Simulation summary

When Ge substituting for Ga (site 1 of 2) in InGaAlP3 [Pm] (1 in 4) is calculated with DFT-r2SCAN, the length of lattice vector a is 6.910 Å, the b lattice parameter is 3.984 Å, the unit-cell edge length c is 9.686 Å, the average distance from the dopant site to its 4 nearest neighbors is 2.445 Å and the volume change per atom is 0.712 %.
When a V_As^{0} center in CuAu-I-type GaAs0.5Sb0.5 (pure-element reservoirs, 32-atom supercell) is calculated with DFT (LDA) (remark: doubtful: it includes the strain energy of another functional's geometry), the formation enthalpy is 3.4 eV.
We ran HISS on the (110) face of tetragonal intermetallic MoCo2Al [P4/mmm] (5.7 Å thin film) and found that its average DOS within approximately ±0.2 eV of the Fermi level is 0.460 states/eV per atom.
We ran DFT-HSE06 on the (010) face of M-fergusonite lutetium niobate (16.2 Å thin film) and found that its ionisation energy is 8.2 eV.